{"compound": "an isolated pair of neutral Te and Lu atoms", "system": "lowest electronic state found, relative to the separate atoms", "method": "scalar-relativistic MP2", "remark": "not checked against measurements", "interaction energy at a separation of 1.2 Å [eV]": 121.2, "interaction energy at a separation of 1.3 Å [eV]": 80.50, "interaction energy at a separation of 1.4 Å [eV]": 53.49, "interaction energy at a separation of 1.5 Å [eV]": 35.72, "interaction energy at a separation of 1.6 Å [eV]": 23.35, "interaction energy at a separation of 1.8 Å [eV]": 8.387}
{"compound": "Si(110), with one H on each top Si atom", "system": "SnCl4 adsorbed, 1.25 nm² cell", "method": "ωB97M-V//r2SCAN+rVV10", "remark": "not checked against measurements", "molecular adsorption energy (negative if bound) [eV]": -0.43}
{"compound": "HfZrO4", "space_group": "Pc", "system": "Pt on Hf's site, net spin 0 μB at charge 0 and 1 μB at charge -1", "method": "DFT (r2SCAN)", "remark": "from an extrapolated curve; such barriers missed their lab check, and real ones can be far lower", "classical e⁻ capture barrier (CCD curve crossing, q_initial = 0) [eV]": 0.10}
{"compound": "substitutional defect Y_S in an unsupported 2H-WS2 sheet one monolayer thick", "method": "dielectric-dependent range-separated hybrid r2SCAN", "favored charge state with the Fermi energy at the gap centre [e]": 0.00, "upper limit of the stable charge-state range [e]": 1, "lowest stable charge state [e]": -1}